{"compound": "amorphous In-Ga-Zn-O (In:Ga:Zn = 3:1:2)", "system": "O atom (neighbours Zn at 1.93 Å (which has 4 O), Zn at 2.11 Å (4 O), In at 2.18 Å (5 O), In at 2.33 Å (5 O); 2.49 Å from the defect) at an O vacancy (charge +2; the missing O was bonded to 1 In and 3 Zn; nearest metals Zn at 2.2 Å, In at 2.3 Å, Zn at 2.5 Å, Zn at 2.5 Å and Zn at 3.4 Å), convolved with a 1 eV broadening function, energies calibrated on the observed peak of ZnO", "method": "r²SCAN with a full core hole", "remark": "such values missed their lab check; a learned potential made the glass", "peak energy of the O K-edge absorption (5th of 5 peaks) [eV]": 545.5}